SrBi2HfO6 in R3 (at 6 GPa) was studied in r2SCAN+D3(BJ), where its volume equals 14.5 Å3/atom.